free-standing (100) slab of polar orthorhombic (Pca21) HfO2 with 6 cation layers, polar axis along c, 2 H2O adsorbed on each surface per 25 Å² cell by one-shot HSE06 on r²SCAN+rVV10 orbitals and geometries (remark: not checked against measurements) → ΔE vs. bulk m-phase (P21/c) and free H2O at 0 K 78.6 meV per cation, energy of the parent bulk crystal relative to the bulk monoclinic (P21/c) phase 71.9 meV per cation
freestanding ZrO2 membrane with (100) faces and 8 cation layers, derived from the tetragonal P42/nmc polymorph, indexed with a = 3.6 Å, b = 3.6 Å, c = 5.2 Å, coverage of 5 H2O per 37 Å² on each surface by r²SCAN on r²SCAN+rVV10 geometries (remark: not checked against measurements) → ΔE vs. bulk m-phase (P21/c) and free H2O at 0 K -138.1 meV per cation, energy of the parent bulk crystal relative to the bulk monoclinic (P21/c) phase 79.8 meV per cation
a free-standing (010) film of 6 cation layers cut from monoclinic (P21/c) Hf0.5Zr0.5O2, Hf and Zr in alternate planes, with 2 H2O taken up on each face per 27 Å² cell by one-shot HSE06 on r²SCAN+rVV10 orbitals and geometries (remark: not checked against measurements) → ΔE vs. bulk m-phase (P21/c) and free H2O at 0 K -25.1 meV per cation